First-principles data

Q: What does r2SCAN with HSE06 band edges give for Co on Hf's site in perovskite SrHfS3 (space group Pnma)?
A: The full width at half maximum of the emission band at 300 K for electron capture at charge -1 is 0.37 eV.